Crystal & Symmetry & Theory & Result \\
\hline
C5H11MnNO6 & Cc & r2SCAN+U+rVV10 & distance to the next valence band of its spin 0.06 eV \\
AgMgF₄ & P2₁/c, monoclinic & r2SCAN & distance to the next valence band of its spin 0.00 eV \\
KEuPS₄ & Pnma, orthorhombic & r2SCAN+rVV10 & distance to the next valence band of its spin 0.00 eV; distance to the valence top of the other spin 2.43 eV \\
Ag₅Br₂F₅ & P1̄, triclinic & r2SCAN & distance to the next valence band of its spin 0.00 eV \\